{"compound": "wurtzite aluminium nitride", "system": "(Ti_Al + O_N) complex, charge 0, spin 1, about Cs symmetry, nucleus: Al with 4 N at 1.84 to 1.91 Å, 3.15 Å from the atom with the most spin, mean of 2 alike", "method": "DFT-HSE06", "remark": "the isotropic part lacks core polarization", "isotropic hyperfine parameter a for ²⁷Al [MHz]": 6.66, "b(²⁷Al) = (A_∥ − A_iso)/2 [MHz]": 0.67}
{"compound": "α-aluminum(III) oxide", "system": "(O_i + Y_Al) complex, charge -1, spin 1/2, about C1 symmetry, nucleus: Al with 6 O at 1.84 to 2.04 Å, 1.9 Å from the atom with the most spin", "method": "r²SCAN on HSE06 geometries", "remark": "this charge is never the stable one; the isotropic part lacks core polarization", "isotropic hyperfine parameter a for ²⁷Al [MHz]": -12.1, "b(²⁷Al) = (A_∥ − A_iso)/2 [MHz]": 0.67}